formula & method & result \\
\hline
Fm-3m NaCl(100) on P-43m Cu3TaSe4(100) & r2SCAN+rVV10 with HSE06 band edges & valence band offset ΔE$_v$ (positive if lower in Cu$_3$TaSe$_4$) -2.77 eV; conduction band offset ΔE$_c$ (positive if lower in Cu$_3$TaSe$_4$) 1.52 eV \\
P-3m1 tin diselenide (0001)/P6$_3$/mmc InGaO$_3$(0001) heterojunction & r2SCAN+rVV10 with HSE06 band edges & valence band offset ΔE$_v$ (positive if lower in InGaO$_3$) 1.34 eV; conduction band offset ΔE$_c$ (positive if lower in InGaO$_3$) -0.691 eV \\
Fm-3m lithium fluoride (100)/R3m molybdenum disulfide (0001) heterojunction & r2SCAN+rVV10 with HSE06 band edges & valence band offset ΔE$_v$ (positive if lower in MoS$_2$) -3.64 eV; conduction band offset ΔE$_c$ (positive if lower in MoS$_2$) 6.80 eV \\
Fm-3m barium fluoride (111)/P-3m1 tin disulfide (0001) heterojunction & r2SCAN+rVV10 with HSE06 band edges & valence band offset ΔE$_v$ (positive if lower in SnS$_2$) -1.99 eV; conduction band offset ΔE$_c$ (positive if lower in SnS$_2$) 4.56 eV \\